Calculated properties

Calculations on Pd2CuSn4 [R-3m, No. 166] with PET-OMAD-S (machine-learned potential) yield a formation enthalpy of -0.35 eV atom⁻¹.
Calculations on Sc4Au3Ge [R-3m, No. 166] with PBEsol yield a formation enthalpy of -0.81 eV atom⁻¹.
With PBEsol, we obtain for BaGe3 [I4/mmm, No. 139] a formation enthalpy of -0.39 eV atom⁻¹.
With r2SCAN+D3(BJ)-ATM, we obtain for K2HgSeTe [P21/m, No. 11] a formation enthalpy of -0.94 eV atom⁻¹.
Calculations on Zr5Te6 [P-3m1] with vdW-DF-cx (remark: doubtful: it includes the strain energy of another functional's geometry) yield a formation enthalpy of -0.95 eV atom⁻¹.
Calculations on half-Heusler CePtBi with MS1 yield a formation enthalpy of -1.07 eV atom⁻¹.
With r2SCAN, we obtain for Ti3Zn2N [P4132, No. 213] a formation enthalpy of -0.83 eV atom⁻¹.
With SevenNet-0+D3(BJ) (machine-learned potential), we obtain for Bi2Si3O9 [P63/m, No. 176] a formation enthalpy of -2.36 eV atom⁻¹.